Calculated properties

| Formula | System | Theory | Remark | O 1s XPS peak position on a binding-energy scale zeroed at the adsorbate-free surface's vacuum level and calibrated with one measured line [eV] | O 1s CLS relative to the substrate component [eV] | O 1s XPS shift due to initial-state effects, measured from the substrate's own peak [eV] | ΔBE_final(O 1s) vs. substrate peak [eV] |
|---|---|---|---|---|---|---|---|
| α-cristobalite SiO2(101) surface with 2.4 OSi(CH3)3 and 2.4 OH groups per nm² | surface O atom (bonded to H and Si, and to Ta of the adsorbate; 3.3 Å below the adsorbate-free surface's top heavy atom) beside intact adsorbed TaCl5, surface coverage 0.61 nm⁻² | r2SCAN ΔSCF on r2SCAN+rVV10 geometries | its lab check passed, but had no case like this; one of several forms of this termination | 538.82 | 1.56 | 1.67 | -0.11 |